Computed values

Crystal, Space group, System, Method, ΔH_sol(Mn on Fe site) [eV], Solution energy of Mn on the Fe site at saturation [eV], Relaxation volume of Mn on the Fe site [Å3]
tetragonal FeAl₂B₂, P4/mbm, Mn in dilute solid solution, PBEsol, -0.73, 0.69, 0.9